Calculated properties

- amorphous In-Ga oxide (In:Ga = 1:5), Ga atom (bonded to 5 O; 2.82 Å from the defect) at interstitial H (charge +1; as a hydroxyl; nearest metals Ga at 2.3 Å, Ga at 2.6 Å, Ga at 2.8 Å, Ga at 2.8 Å and Ga at 2.8 Å): HSE06 on r²SCAN geometries (remark: such values missed their lab check; a learned potential made the glass) ⁷¹Ga quadrupolar coupling constant C_Q 15.5 MHz
- a-Ga-Zn-O (cation ratio Ga:Zn = 2:1), Ga atom (bonded to 4 O; 3.34 Å from the defect) at interstitial H (charge +1; as a hydroxyl; nearest metals Ga at 2.4 Å, Ga at 2.4 Å, Ga at 2.6 Å, Ga at 2.9 Å and Ga at 2.9 Å): r²SCAN (remark: such values missed their lab check; a learned potential made the glass; includes a lasting rearrangement of the glass) ⁷¹Ga quadrupolar coupling constant C_Q -17.4 MHz, EFG asymmetry parameter η 0.63
- amorphous phase of In-Ga-Zn-O with 2:3:1 cation stoichiometry, Ga atom (bonded to 5 O; 3.22 Å from the defect) at interstitial H (charge -1; as a hydroxyl; nearest metals Ga at 2.5 Å, In at 2.7 Å, Ga at 2.9 Å, In at 2.9 Å and Ga at 3.1 Å): r²SCAN (remark: such values missed their lab check; a learned potential made the glass; metals trap two of the electrons, and in HSE06 such forms are almost never as stable as charge +1) ⁷¹Ga quadrupolar coupling constant C_Q 13.7 MHz, EFG asymmetry parameter η 0.87
- amorphous In-Ga-Zn oxide (In:Ga:Zn = 1:4:1), Ga atom (neighbours O at 1.82, 1.86, 1.89 and 1.94 Å; nearest metal In at 3.01 Å; 1.73 Å from the defect) at an O vacancy (charge +2; the missing O was bonded to 3 Ga; nearest metals Ga at 1.7 Å, Ga at 2.3 Å, Ga at 2.3 Å, Ga at 3.4 Å and Ga at 3.6 Å): HSE06 on r²SCAN geometries (remark: such values missed their lab check; a learned potential made the glass) ⁷¹Ga quadrupolar coupling constant C_Q 25.2 MHz, EFG asymmetry parameter η 0.69